Computed values

TiFe2B4 in Immm, No. 71 | DFT-r2SCAN (remark: metallic, and in good metals electrons carry most of the heat) | B/G ratio: 1.11 | longitudinal sound velocity: 9.09 km/s | speed of sound (transverse waves): 5.82 km/s | Debye sound velocity v_D: 6.39 km/s | Debye temperature θ_D: 937 K | glass limit of κ_lat: 2.8 W m-1 K-1
C11H11AgN2O3S in P-1 | r²SCAN+rVV10 | B/G ratio: 2.91 | longitudinal sound velocity: 3.64 km/s | speed of sound (transverse waves): 1.77 km/s | Debye sound velocity v_D: 1.99 km/s | Debye temperature θ_D: 277 K | glass limit of κ_lat: 0.88 W m-1 K-1
Hg2Cd3SeS4 in I-4m2 | r²SCAN+rVV10 | B/G ratio: 4.33 | longitudinal sound velocity: 3.57 km/s | speed of sound (transverse waves): 1.50 km/s | Debye sound velocity v_D: 1.70 km/s | Debye temperature θ_D: 171 K | glass limit of κ_lat: 0.42 W m-1 K-1
BiTiS3 in Pnma, No. 62 | r²SCAN+rVV10 | B/G ratio: 1.59 | longitudinal sound velocity: 3.88 km/s | speed of sound (transverse waves): 2.27 km/s | Debye sound velocity v_D: 2.52 km/s | Debye temperature θ_D: 271 K | glass limit of κ_lat: 0.61 W m-1 K-1